Crystal & Space group & Case & Theory & Remark & Result \\
\hline
3C-SiC & - & Co$_{\mathrm{C}}$ defect, charge +1, Co relaxed off the site, like an interstitial beside a vacancy, no free-carrier scattering, 1e20 defects/cm³ & HSE06 (partly with r2SCAN force constants) + T-matrix and Boltzmann transport & the same calculation in r2SCAN missed its lab check on dopants that give free carriers; the defect's scattering is probably a little low; from a small supercell, whose images affect the defect strongly; rough, as a distortion around the defect is nearly unstable & average inverse phonon lifetime due to defects at 2 THz 4.1 ns⁻¹; average inverse phonon lifetime due to defects at 3 THz 290 ns⁻¹; average inverse phonon lifetime due to defects at 4 THz 23 ns⁻¹; average inverse phonon lifetime due to defects at 6 THz 240 ns⁻¹; average inverse phonon lifetime due to defects at 8 THz 170 ns⁻¹; average inverse phonon lifetime due to defects at 12 THz 140 ns⁻¹ \\
ZnInGaO$_{4}$ & R3m & vanadium-for-In substitution, ordered model, charge +2, no free-carrier scattering, 1e20 defects/cm³ & HSE06 (partly with r2SCAN force constants) + T-matrix and Boltzmann transport & the same calculation in r2SCAN missed its lab check on dopants that give free carriers; the defect's scattering is probably a little low; the change in the bonds probably reaches beyond the atoms calculated; the real, disordered material conducts heat much less well & average inverse phonon lifetime due to defects at 0.5 THz 0.081 ns⁻¹; average inverse phonon lifetime due to defects at 1 THz 1.1 ns⁻¹; average inverse phonon lifetime due to defects at 1.5 THz 5.7 ns⁻¹; average inverse phonon lifetime due to defects at 2 THz 16 ns⁻¹; average inverse phonon lifetime due to defects at 3 THz 99 ns⁻¹; average inverse phonon lifetime due to defects at 4 THz 110 ns⁻¹ \\
beta-Ga$_{2}$O$_{3}$ & C2/m & Zr$_{\mathrm{Ga}}$ defect, octahedral Ga site, charge +1, no free-carrier scattering, 1e20 defects/cm³ & PBEsol (partly with r2SCAN force constants) + T-matrix and Boltzmann transport & the same calculation in r2SCAN missed its lab check on dopants that give free carriers; the defect's scattering is probably a little low; the longest shear waves are probably too slow & average inverse phonon lifetime due to defects at 1 THz 0.22 ns⁻¹ \\
zinc-blende AlAs & F$\bar{4}$3m & Ga$_{\mathrm{Al}}$ defect, neutral, 1e20 defects/cm³ & HSE06 (partly with r2SCAN force constants) + T-matrix and Boltzmann transport & the same calculation in r2SCAN missed its lab check & average inverse phonon lifetime due to defects at 0.5 THz 0.0054 ns⁻¹; average inverse phonon lifetime due to defects at 1 THz 0.11 ns⁻¹; average inverse phonon lifetime due to defects at 1.5 THz 0.85 ns⁻¹; average inverse phonon lifetime due to defects at 2 THz 6.5 ns⁻¹; average inverse phonon lifetime due to defects at 3 THz 31 ns⁻¹; average inverse phonon lifetime due to defects at 4 THz 16 ns⁻¹ \\
zinc-blende GaAs & F$\bar{4}$3m & Ba$_{\mathrm{Ga}}$ defect, charge -1, Ba relaxed off the site, no free-carrier scattering, 1e20 defects/cm³ & HSE06 (partly with r2SCAN force constants) + T-matrix and Boltzmann transport & the same calculation in r2SCAN missed its lab check on dopants that give free carriers; the defect's scattering is probably a little low; from a small supercell, whose images affect the defect strongly; rough, as an atom is too loosely held to be harmonic & average inverse phonon lifetime due to defects at 0.5 THz 2.5 ns⁻¹; average inverse phonon lifetime due to defects at 1 THz 15 ns⁻¹; average inverse phonon lifetime due to defects at 1.5 THz 110 ns⁻¹; average inverse phonon lifetime due to defects at 2 THz 110 ns⁻¹; average inverse phonon lifetime due to defects at 3 THz 77 ns⁻¹; average inverse phonon lifetime due to defects at 4 THz 27 ns⁻¹ \\
zinc-blende GaP & F-43m & vacancy on Ga's site, charge -3, no free-carrier scattering, 1e20 defects/cm³ & r2SCAN + T-matrix and Boltzmann transport & this method missed its lab check on dopants that give free carriers; the defect's scattering is probably a little low; the change in the bonds probably reaches beyond the atoms calculated; a lower structure may have been missed; this charge state may not be the stable one & average inverse phonon lifetime due to defects at 0.5 THz 0.057 ns⁻¹; average inverse phonon lifetime due to defects at 1 THz 0.98 ns⁻¹; average inverse phonon lifetime due to defects at 1.5 THz 5.8 ns⁻¹; average inverse phonon lifetime due to defects at 2 THz 24 ns⁻¹; average inverse phonon lifetime due to defects at 3 THz 72 ns⁻¹ \\
wurtzite ZnO & P63mc & Y on Zn's site, charge +1, no free-carrier scattering, 1e20 defects/cm³ & HSE06 (partly with r2SCAN force constants) + T-matrix and Boltzmann transport & the same calculation in r2SCAN missed its lab check on dopants that give free carriers; the defect's scattering is probably a little low & average inverse phonon lifetime due to defects at 1.5 THz 33 ns⁻¹; average inverse phonon lifetime due to defects at 2 THz 71 ns⁻¹; average inverse phonon lifetime due to defects at 3 THz 44 ns⁻¹; average inverse phonon lifetime due to defects at 4 THz 26 ns⁻¹ \\
alpha-Al$_{2}$O$_{3}$ & R$\bar{3}$c & P$_{\mathrm{Al}}$ defect, charge -2, P relaxed off the site, no free-carrier scattering, 1e20 defects/cm³ & PBEsol (partly with r2SCAN force constants) + T-matrix and Boltzmann transport & the same calculation in r2SCAN missed its lab check on dopants that give free carriers; the defect's scattering is probably a little low & average inverse phonon lifetime due to defects at 2 THz 2.4 ns⁻¹; average inverse phonon lifetime due to defects at 3 THz 13 ns⁻¹; average inverse phonon lifetime due to defects at 4 THz 130 ns⁻¹; average inverse phonon lifetime due to defects at 6 THz 280 ns⁻¹; average inverse phonon lifetime due to defects at 8 THz 230 ns⁻¹; average inverse phonon lifetime due to defects at 12 THz 240 ns⁻¹ \\